Simulation summary

Formula	Space group	Case	Functional	Remark	Energy of the highest-frequency phonon mode [meV]
Pd₃Sc₂Ca	P4/mmm	-	DFT-r2SCAN	-	33
C15 LuRh2	Fd-3m	-	DFT-r2SCAN	-	35
SnCo₃Ge₂	P6/mmm	-	DFT-r2SCAN	-	44
cuprostibite (dicopper antimonide)	-	-	PBEsol + SOC	-	27
MgCu2-type lanthanum dialuminide	-	-	DFT-r2SCAN	-	39
CuZr₃O	Cmcm	-	DFT-r2SCAN	-	54
Ga₂Hf	I4₁/amd	-	DFT-r2SCAN	-	30
Os₂ThSi₂	I4/mmm	-	DFT-r2SCAN	-	51
AlB2-type yttrium diboride	-	-	DFT-r2SCAN	-	85
sphalerite (zinc(II) sulfide)	-	holes	PBEsol on HSE06 bands + SOC	The power factor isn't converged with the carriers' mesh of wavevectors	42
Zr₅Sc₃N₈	R3̄m	-	DFT-r2SCAN	-	69
Zr₄YN₄	I4/m	-	DFT-r2SCAN	-	65
InCuSm	P6̄2m	-	DFT-r2SCAN	-	23
Sn₂ZnNiLa	P4/nmm	-	PBEsol + SOC	-	31
Rh₃Ce	Pm3̄m	-	PBEsol + SOC	-	26
Nb₄BaO₆	P4/mmm	-	DFT-r2SCAN	-	79
Au₂PdMg	P4/mmm	-	PBEsol + SOC	-	34
Ir₂BaP₂	I4/mmm	-	DFT-r2SCAN	-	54
cadmium germanium diphosphide chalcopyrite	-	holes	PBEsol on HSE06 bands + SOC	-	48
tungsten diphosphide	C2/m	-	PBEsol + SOC	-	61
ScTeS	Cmcm	-	DFT-r2SCAN	-	38
RhScF₆	R3̄	holes	PBEsol on HSE06 bands + SOC	At their thermal speed the carriers would travel less than 0.5 nm between collisions, so transport in bands, which the calculation assumes, doesn't hold	83
HfAu3	Pmmn	-	PBEsol + SOC	-	20
CuIrBa₂	R3m	-	DFT-r2SCAN	-	23